Computed values

crystal; symmetry; case; functional; remark; result
Y3C2; P-3m1; -; GGA-PBEsol; -; "phonon-limited basal-plane resistivity at room temperature 33.85 μΩ-cm; phonon resistivity ρ_ph parallel to c at room temperature 212.3 μΩ-cm; dimensionless electron–phonon coupling λ_el-ph 0.226; electron mean free path at room temperature 7.222 nm"
BaMg2As2; I4/mmm; -; WC; doubtful: it includes the strain energy of another functional's geometry; ΔE_f -0.93 eV atom⁻¹
Ta6O; C2/m; at 10 GPa; GGA-PBEsol; without LO-TO splitting; highest optical phonon frequency at Γ 692 cm⁻¹
SnS2; P21/c; -; rVV10; -; average volume per atom 27.6 Å³ per atom
HfV2N; P4/nmm; on the lattice of TiV2N; DFT-LDA; -; D(E) averaged from about 0.2 eV below to about 0.2 eV above E_F 0.904 states/eV per atom
Zn3Ga2; P-3m1; -; HSE; without LO-TO splitting; highest optical phonon frequency at Γ 175 cm⁻¹
HfTe; P4/nmm; -; HSE06+D3(BJ); doubtful: it relaxed to a cell whose proportions differ from the given one's by over 8%; computed band gap E_g 0.00 eV
In2GaAlP4; P3m1; at 8 GPa; HSE; -; average volume per atom 21.1 Å³ per atom